Compound & Symmetry & Theory & Remark & Isotropic shear modulus μ (Hill approximation) [GPa] & Young's modulus (Voigt–Reuss–Hill average) [GPa] & Elastic stiffness constant C11 [GPa] & Elastic stiffness constant C12 [GPa] & Elastic stiffness constant C13 [GPa] & Elastic stiffness constant C33 [GPa] \\
\hline
Mg2GeTe4 & No. 121 & SevenNet-l3i5+D3(BJ) (machine-learned potential) & doubtful: it relaxed to a cell whose proportions differ from the given one's by over 8% & 8.65 & 23.26 & 32.07 & 15.66 & 27.27 & 39.47 \\
Hf2NbGe2 & No. 127 & MACE-MPA-0 (machine-learned potential) & - & 96.38 & 239.0 & 292.8 & 93.00 & 95.99 & 231.0 \\